Task: estimate the HSE06-D3(BJ) on r²SCAN+rVV10 geometries result for a GaSe homobilayer, both layers in the same orientation, stacked AbbA AbbA (under a vertical pressure of 1 GPa, sites lettered from the bottom, anions in capitals) (remark: not checked against measurements; sensitive to the layer spacing, which this method didn't relax).
Answer: ΔE/ΔH relative to the AbbA BccB stacking 152.64 meV per unit cell